DFT results

compound	symmetry	system	theory	remark	surface energy σ [J m-2]
Ti3Ru	P4/mmm	(110) face, film thickness 6.4 Å	HSE06	doubtful: it includes the strain energy of another functional's geometry	2.17
Rb2AgVSe4	Fddd	(100) face, film thickness 4.4 Å	r2SCAN+rVV10	doubtful: it includes the strain energy of another functional's geometry	0.76
RbAu2PSe4	I222	(100) surface, 12.8 Å film	HISS	doubtful: it includes the strain energy of another functional's geometry	0.22
Ca3PdIn3Sn2	P-62m	(10-10) face, film thickness 19.6 Å	rev-vdW-DF2	doubtful: it includes the strain energy of another functional's geometry	0.78